DFT results

- ZrTe (space group P-6m2): revPBE (remark: doubtful) density of states within about 0.2 eV of the Fermi level 0.163 states/eV per atom
- MoReS$_2$Te$_2$ (space group Cm), two-dimensional structure, 2-layer slab: vdW-DF-cx density of states within about 0.2 eV of the Fermi level 0.422 states/eV per atom
- CoIr$_2$ (001) (space group C2/c), film thickness 4.3 Å: r²SCAN density of states within about 0.2 eV of the Fermi level 1.288 states/eV per atom, spin polarisation near the Fermi level -4.79 %
- PbSnSe$_2$Te (space group R3m), two-dimensional structure, 3-layer slab: LDA density of states within about 0.2 eV of the Fermi level 0.432 states/eV per atom
- CrB-type NiB (001), film thickness 10.4 Å: PBE density of states within about 0.2 eV of the Fermi level 0.288 states/eV per atom
- LiAg$_2$ (0001) (space group P$\bar{3}$m1), film thickness 13.7 Å: RPBE density of states within about 0.2 eV of the Fermi level 0.305 states/eV per atom
- AuCuSb2 (space group P-3m1), (10-10) surface, 7.5 Å film: PBEsol density of states within about 0.2 eV of the Fermi level 0.286 states/eV per atom
- TaRu$_2$Al (110) (space group P4/mmm), film thickness 8.8 Å: LDA density of states within about 0.2 eV of the Fermi level 0.616 states/eV per atom
- CoAu3Cu2Sn6 (space group P-3m1), (10-10) surface, 3.6 Å film: PBEsol density of states within about 0.2 eV of the Fermi level 0.661 states/eV per atom
- WMnAs (space group P4/nmm), (100) surface, 5.7 Å film: PBE (remark: doubtful) density of states within about 0.2 eV of the Fermi level 1.143 states/eV per atom
- ScSe, (001) film, about 8 Å thick, with Mn for the outermost Sc: PBE density of states within about 0.2 eV of the Fermi level 0.382 states/eV per atom, spin polarisation near the Fermi level -51.46 %, largest spin moment on one atom 4.069 μB
- face-centered cubic Ag: SCAN density of states within about 0.2 eV of the Fermi level 0.264 states/eV per atom, mean Fermi velocity 14.49 10⁵ m/s
- WMoSi4 (space group C2/m), (100) surface, 7.8 Å film: PBEsol density of states within about 0.2 eV of the Fermi level 0.557 states/eV per atom
- CoCuSi2 (space group Pmc21): r²SCAN density of states within about 0.2 eV of the Fermi level 0.274 states/eV per atom
- In2BP2As (space group I-4m2), (100) surface, 7.6 Å film: r²SCAN density of states within about 0.2 eV of the Fermi level 0.161 states/eV per atom
- ZrTiC$_2$ (11$\bar{2}$0) (space group R$\bar{3}$m), film thickness 6.4 Å: r²SCAN (remark: doubtful) density of states within about 0.2 eV of the Fermi level 0.151 states/eV per atom
- LiGe (110) (space group I4$_1$/a), film thickness 3.5 Å: PBE density of states within about 0.2 eV of the Fermi level 0.311 states/eV per atom
- Ti (space group Fm-3m), (110) surface, 12.9 Å film: r²SCAN density of states within about 0.2 eV of the Fermi level 1.389 states/eV per atom
- Ac (space group Fm-3m), (110) surface, 11.7 Å film: r2SCAN+D3(BJ)-ATM (remark: doubtful) density of states within about 0.2 eV of the Fermi level 1.485 states/eV per atom
- GaAlNAs (space group R3m): r2SCAN+rVV10 density of states within about 0.2 eV of the Fermi level 0.129 states/eV per atom
- MoSi2-type TaNi$_2$ (110), film thickness 9.0 Å: PBEsol density of states within about 0.2 eV of the Fermi level 0.621 states/eV per atom
- Nb3Se2S4 (space group P1), sheet, 2 layers: PBE+D3(BJ) density of states within about 0.2 eV of the Fermi level 0.851 states/eV per atom
- CsCl-type MgRh (110) (space group Pm$\bar{3}$m), film thickness 8.7 Å: PW91 density of states within about 0.2 eV of the Fermi level 0.868 states/eV per atom
- MoFeCuMg (space group P4mm), (110) surface, 7.5 Å film: RPBE density of states within about 0.2 eV of the Fermi level 0.735 states/eV per atom, spin polarisation near the Fermi level -26.14 %, largest spin moment on one atom 2.652 μB
- HfSn2 (space group P6222): PBE density of states within about 0.2 eV of the Fermi level 0.413 states/eV per atom
- NbMo$_2$CN$_2$ (11$\bar{2}$0) (space group P3m1), film thickness 7.3 Å: PBE density of states within about 0.2 eV of the Fermi level 0.474 states/eV per atom
- In$_5$N$_2$P$_3$ (space group R3m): r²SCAN density of states within about 0.2 eV of the Fermi level 0.073 states/eV per atom
- Sc$_3$Cd (0001) (space group P6$_3$/mmc), film thickness 13.0 Å: PBE density of states within about 0.2 eV of the Fermi level 1.749 states/eV per atom
- AgCu, (001) surface slab, ~9 Å thick, outermost Ag replaced by In: optB86b-vdW density of states within about 0.2 eV of the Fermi level 0.335 states/eV per atom
- W5Mo2 (space group C2/m), (110) surface, 4.3 Å film: MS2 density of states within about 0.2 eV of the Fermi level 1.011 states/eV per atom
- In, (111) film, about 9 Å thick: revPBE (remark: doubtful) density of states within about 0.2 eV of the Fermi level 0.379 states/eV per atom
- AgCl, (001) film, about 11 Å thick, with Au for the outermost Ag: LDA density of states within about 0.2 eV of the Fermi level 0.153 states/eV per atom